First-principles data

gaseous YCl3(CO), name: carbonyltrichloroyttrium / binary-encounter-Bethe (BEB) theory on G0W0 levels//ωB97X-D3(BJ) (remark: not checked against measurements) / total ionisation cross section σ_ion for 100 eV electrons: 16.7 Å² / total ionisation cross section σ_ion for 200 eV electrons: 13.0 Å² / total ionisation cross section σ_ion for 500 eV electrons: 7.57 Å² / total ionisation cross section σ_ion for 1000 eV electrons: 4.57 Å²
monoclinic (P21/c) Hf0.5Zr0.5O2 with Sr on 6.25% of the cation sites and Ta on 12.5% of the cation sites, stress-free, one quasi-random Hf13Zr13Ta4Sr2O64 cell / r²SCAN / tr(ε^S)/3 (static, relative): 20.5 / minimum principal value of the static relative permittivity tensor at fixed strain: 16.3 / intermediate principal static κ at fixed strain: 21.9 / largest eigenvalue of the static dielectric tensor at fixed strain: 23.3
α-GaN, Mn(Ga)–Sc(Ga) center, charge -1, spin 5/2, about Cs symmetry, nucleus: Ga with 4 N at 1.90 to 1.97 Å, 3.18 Å from the atom with the most spin, mean of 2 alike / DD-PBE0 on HSE06 geometries / CQ(⁶⁹Ga): -12.3 MHz / Voronoi atomic spin population ρ: 0.008 electrons
SiH3N(CH3)2* → SiH2N(CH3)2* + H*, Co/Si-terminated CoSi(100), 2.6 acac nm⁻² precoverage, 1.56 nm² cell, acac: acetylacetonate / optB88-vdW//rev-vdW-DF2 (remark: the same calculation in rev-vdW-DF2 missed its lab check on clean surfaces' barriers; any barrier to entering the layer is left out) / ETS − E(gas-phase reactant): -0.32 eV